Calculated properties

optB88-vdW//rev-vdW-DF2 predicts that the reaction CH3C(O)CHC(CH2)O* + O* → CH2C(O)CHC(CH2)O* + OH* on Ir(100) (remark: the same calculation in rev-vdW-DF2 missed its lab check) has an energy barrier measured from the isolated adsorbed reactants of 0.87 eV.
RPBE//rev-vdW-DF2 gives the reaction Rh(hfac)(CO)2* + O* → Rh(CO)2* + CF3C(O)2CHC(CF3)O* on Rh(100) (hfac: hexafluoroacetylacetonate) (remark: only an estimate, as no saddle converged) an energy barrier measured from the isolated adsorbed reactants of 0.91 eV.